| compound | functional | remark | result |
|---|---|---|---|
| cubic GaN(110) on top of α-CdP₂(100) | r2SCAN+rVV10 | - | work of separation W_sep 0.73 J/m2; shortest interatomic distance across the interface 2.26 Å; potential step due to the interface dipole 0.54 eV |
| Sr₀.₅Pb₀.₅Zr₀.₂₅Sn₀.₇₅O₃–SrₓPb₁₋ₓZrO₃ (x = 0.5) heterointerface, pseudomorphic on Sr₀.₅Pb₀.₅ZrO₃(001) | a dielectric-dependent hybrid + spin-orbit coupling | this method failed a lab check: barrier for electrons | conduction band offset of Sr₀.₅Pb₀.₅ZrO₃ with respect to Sr₀.₅Pb₀.₅Zr₀.₂₅Sn₀.₇₅O₃ 0.391 eV |
| Sc₂Zr₂O₇–GaN interface | r2SCAN with hybrid band edges | a learned potential made the glass | valence band offset (hole barrier) 1.017 eV |
| fcc Ag(100) on top of tetragonal PbTiO₃(100) | r2SCAN+rVV10 | this method failed a lab check: work of separation | work of separation W_sep 1.07 J/m2 |
| tetragonal MgH₂(100)/orthorhombic RuGa₂(111) interface | r2SCAN+rVV10 with HSE06 band edges | - | valence band offset of MgH₂ with respect to RuGa₂ -3.62 eV; conduction band offset of MgH₂ with respect to RuGa₂ 0.67 eV |
| ZrOs on top of ZnO(0001) | r2SCAN | - | interfacial energy -1.03 J/m2 |
| cubic GaP(100)/monoclinic As₂Te₃(001) interface | r2SCAN+rVV10 with HSE06 band edges | - | valence band offset of GaP with respect to As₂Te₃ -0.44 eV; conduction band offset of GaP with respect to As₂Te₃ 1.11 eV |
| layered LiNbO₂(0001)/orthorhombic FeP₂(001) interface | r2SCAN+rVV10 with HSE06 band edges | - | valence band offset of LiNbO₂ with respect to FeP₂ 1.14 eV; conduction band offset of LiNbO₂ with respect to FeP₂ 1.88 eV |